Q: What does r²SCAN+rVV10 give for tetragonal PbF₄(001) on top of cubic ZnGa₂O₄(100)?
A: The work per unit area to separate the interface into two free surfaces is 1.93 J m-2, the minimum interfacial distance is 1.87 angstrom and the interfacial dipole is 0.158 eV.

Q: What does r²SCAN+rVV10 give for NaCl-type NdS(100) on top of hexagonal WS₂(0001) (remark: this method failed a lab check: work of separation)?
A: The work per unit area to separate the interface into two free surfaces is 0.583 J m-2.

Q: What does r²SCAN+rVV10 give for cubic Tl₂PtCl₆(110) on top of cubic GaAs(110)?
A: The work per unit area to separate the interface into two free surfaces is 0.452 J m-2, the minimum interfacial distance is 2.22 angstrom and the interfacial dipole is 0.826 eV.

Q: What does r²SCAN+rVV10 give for bcc Na(110) on top of orthorhombic Ti₉Se₂(010)?
A: The work per unit area to separate the interface into two free surfaces is 1.11 J m-2, the minimum interfacial distance is 3.04 angstrom and the work function difference (film minus the substrate) is -1.07 eV.

Task: estimate the r²SCAN+rVV10 result for orthorhombic PtO₂(110) on top of h-YInO₃(10-10).
Answer: work per unit area to separate the interface into two free surfaces 2.14 J m-2, minimum interfacial distance 2.00 angstrom and interfacial dipole 2.64 eV

Q: What does r²SCAN+rVV10 give for hexagonal Ru(10-11) on top of orthorhombic ZnSiN₂(010) (remark: this method failed a lab check: work of separation)?
A: The work per unit area to separate the interface into two free surfaces is 2.94 J m-2.

Q: What does r²SCAN+rVV10 give for orthorhombic Ag₃PS₄(010) on top of enargite-type Cu₃PSe₄(010)?
A: The work per unit area to separate the interface into two free surfaces is 0.718 J m-2, the minimum interfacial distance is 2.27 angstrom and the interfacial dipole is 0.0480 eV.

Q: What does r²SCAN+rVV10 give for hexagonal Ho(0001) on top of rhombohedral GeSb₂Te₄(0001) (remark: this method failed a lab check: work of separation)?
A: The work per unit area to separate the interface into two free surfaces is 1.63 J m-2.